Calculated properties

Interstitial Cu in zinc-blende GeSi in F-43m (ordered model, charge +1, no free-carrier scattering) was studied in HSE06 (partly with r²SCAN force constants) + T-matrix and Boltzmann transport (remark: the same calculation in r2SCAN missed its lab check on dopants that give free carriers; the real, disordered material conducts heat much less well), where its defect concentration for a 10% reduction in lattice thermal conductivity at 300 K equals 1.2e+18 cm^-3 and its defect concentration for a 50% reduction in lattice thermal conductivity at 300 K equals 4.6e+19 cm^-3. A tantalum-on-aluminum substitution in zincblende AlAs (neutral charge state, spin magnetic moment 2 μB) was studied in HSE06 (partly with r²SCAN force constants) + T-matrix and Boltzmann transport (remark: the same calculation in r2SCAN missed its lab check; leaves out scattering by the defect's spin or reorientation), where its defect concentration for a 10% reduction in lattice thermal conductivity at 300 K equals 1.7e+18 cm^-3 and its defect concentration for a 50% reduction in lattice thermal conductivity at 300 K equals 3e+19 cm^-3. Within HSE06 (partly with r²SCAN force constants) + T-matrix and Boltzmann transport, an iron-on-aluminum substitution in sapphire (Al2O3) (q = +2, S = 3/2, without phonon–carrier scattering, orientational average) (remark: the same calculation in r2SCAN missed its lab check on dopants that give free carriers; the defect's scattering is probably a little low; leaves out scattering by the defect's spin or reorientation) is found to have a defect concentration for a 10% reduction in lattice thermal conductivity at 300 K of 6.2e+19 cm^-3. Within HSE06 (partly with r²SCAN force constants) + T-matrix and Boltzmann transport, Ta on Si's site in 3C-SiC in F-43m (charge +1, no free-carrier scattering) (remark: the same calculation in r2SCAN missed its lab check on dopants that give free carriers; the defect's scattering is probably a little low; from a small supercell, whose images affect the defect strongly) is found to have a defect concentration for a 10% reduction in lattice thermal conductivity at 300 K of 1.1e+18 cm^-3 and a defect concentration for a 50% reduction in lattice thermal conductivity at 300 K of 3.2e+19 cm^-3. Within HSE06 (partly with r²SCAN force constants) + T-matrix and Boltzmann transport, a calcium-on-magnesium substitution in rocksalt MgO (neutral charge state) (remark: the same calculation in r2SCAN missed its lab check) is found to have a defect concentration for a 10% reduction in lattice thermal conductivity at 300 K of 8.3e+19 cm^-3. A germanium-on-zinc substitution in wurtzite OZn in P6_3mc, #186 (q = +2, w/o free-carrier scattering, directional avg.) was studied in PBEsol (partly with r²SCAN force constants) + T-matrix and Boltzmann transport (remark: the same calculation in r2SCAN missed its lab check on dopants that give free carriers; the defect's scattering is probably a little low), where its defect concentration for a 10% reduction in lattice thermal conductivity at 300 K equals 3.7e+19 cm^-3 and its defect concentration for a 50% reduction in lattice thermal conductivity at 300 K equals 5.3e+20 cm^-3. A hydrogen interstitial in alpha-BeO (q = -1, w/o free-carrier scattering, directional avg.) was studied in HSE06 (partly with r²SCAN force constants) + T-matrix and Boltzmann transport (remark: the same calculation in r2SCAN missed its lab check on dopants that give free carriers; the defect's scattering is probably a little low), where its defect concentration for a 10% reduction in lattice thermal conductivity at 300 K equals 9.6e+18 cm^-3 and its defect concentration for a 50% reduction in lattice thermal conductivity at 300 K equals 1.3e+20 cm^-3. A tungsten interstitial in zincblende AsGa (neutral charge state) was studied in PBEsol (partly with r²SCAN force constants) + T-matrix and Boltzmann transport (remark: the same calculation in r2SCAN missed its lab check; from a small supercell, whose images affect the defect strongly; the force constants are rough), where its defect concentration for a 10% reduction in lattice thermal conductivity at 300 K equals 3e+18 cm^-3 and its defect concentration for a 50% reduction in lattice thermal conductivity at 300 K equals 5.8e+19 cm^-3. Within r²SCAN + T-matrix and Boltzmann transport, a fluorine interstitial in cubic diamond (C) (neutral charge state with 1 unpaired electron) (remark: this method missed its lab check; leaves out scattering by the defect's spin or reorientation; rough, as an atom is too loosely held to be harmonic) is found to have a defect concentration for a 10% reduction in lattice thermal conductivity at 300 K of 2.4e+18 cm^-3 and a defect concentration for a 50% reduction in lattice thermal conductivity at 300 K of 4.6e+19 cm^-3. Within r²SCAN + T-matrix and Boltzmann transport, a vacancy on As's site in zinc-blende InAs in F-43m (charge +1, no free-carrier scattering) (remark: this method missed its lab check on dopants that give free carriers; the defect's scattering is probably a little low; the host's gap nearly or wholly closes in this functional; a lower structure may have been missed; this charge state may not be the stable one) is found to have a defect concentration for a 10% reduction in lattice thermal conductivity at 300 K of 1.5e+18 cm^-3 and a defect concentration for a 50% reduction in lattice thermal conductivity at 300 K of 3e+19 cm^-3. Hf on Ga's site in alpha-Ga2O3 in R-3c (charge +1, no free-carrier scattering, averaged over directions) was studied in r²SCAN + T-matrix and Boltzmann transport (remark: this method missed its lab check on dopants that give free carriers; the defect's scattering is probably a little low), where its defect concentration for a 10% reduction in lattice thermal conductivity at 300 K equals 5.4e+19 cm^-3. Within r²SCAN + T-matrix and Boltzmann transport, the oxygen monovacancy (V_O) in rhombohedral GaInO4Zn in R3m, #160 (ordered cell, site: O, coordination: 1 Ga + 3 Zn, defect charge: 0, directional avg.) (remark: this method missed its lab check; the real, disordered material conducts heat much less well; a lower structure may have been missed; this charge state may not be the stable one) is found to have a defect concentration for a 10% reduction in lattice thermal conductivity at 300 K of 2.8e+19 cm^-3 and a defect concentration for a 50% reduction in lattice thermal conductivity at 300 K of 6.3e+20 cm^-3. Within PBEsol (partly with r²SCAN force constants) + T-matrix and Boltzmann transport, an antimony-on-aluminum substitution in w-AlN (q = +2, w/o free-carrier scattering, directional avg.) (remark: the same calculation in r2SCAN missed its lab check on dopants that give free carriers; the defect's scattering is probably a little low) is found to have a defect concentration for a 10% reduction in lattice thermal conductivity at 300 K of 2.7e+18 cm^-3 and a defect concentration for a 50% reduction in lattice thermal conductivity at 300 K of 4.9e+19 cm^-3. Within PBEsol (partly with r²SCAN force constants) + T-matrix and Boltzmann transport, an oxygen-on-phosphorus substitution in zincblende AlP in F-43m, #216 (q = +1, O relaxed off-site, no electron–phonon scattering) (remark: the same calculation in r2SCAN missed its lab check on dopants that give free carriers; the defect's scattering is probably a little low) is found to have a defect concentration for a 10% reduction in lattice thermal conductivity at 300 K of 6.4e+18 cm^-3 and a defect concentration for a 50% reduction in lattice thermal conductivity at 300 K of 9.9e+19 cm^-3. Within r²SCAN + T-matrix and Boltzmann transport, a copper interstitial in diamond cubic Si in Fd-3m, #227 (defects of charge +1, ignoring scattering from mobile carriers) (remark: this method missed its lab check on dopants that give free carriers; rough, as an atom is too loosely held to be harmonic) is found to have a defect concentration for a 10% reduction in lattice thermal conductivity at 300 K of 4e+18 cm^-3 and a defect concentration for a 50% reduction in lattice thermal conductivity at 300 K of 9.8e+19 cm^-3. Zr on Ga's site in zinc-blende GaP in F-43m (charge +1, no free-carrier scattering) was studied in HSE06 (partly with r²SCAN force constants) + T-matrix and Boltzmann transport (remark: the same calculation in r2SCAN missed its lab check on dopants that give free carriers; the defect's scattering is probably a little low; from a small supercell, whose images affect the defect strongly), where its defect concentration for a 10% reduction in lattice thermal conductivity at 300 K equals 2e+18 cm^-3 and its defect concentration for a 50% reduction in lattice thermal conductivity at 300 K equals 3.5e+19 cm^-3.